tetragonal NbH (niobium monohydride) (I4/mmm), Ta-on-Nb substitution, 1/16 substitution by DFT (PBEsol) (remark: doubtful: the cells may differ in a second way, such as a distortion that only some of them made, so their differences needn't come from the stated change) → density of states within about 0.4 eV of the Fermi level 0.471 states/eV per atom
trigonal Ta2Mo2SSe7 (P3m1), neutral Mo monovacancy (site 1 of 2), calculated in a cell of 36 atoms by DFT (PBEsol) → density of states within about 0.4 eV of the Fermi level 0.620 states/eV per atom
B2NAs (P1) by r²SCAN+D3(BJ) → density of states within about 0.4 eV of the Fermi level 0.151 states/eV per atom
orthorhombic Sn (tin) (Cmce) by DFT (PBE) → density of states within about 0.4 eV of the Fermi level 0.562 states/eV per atom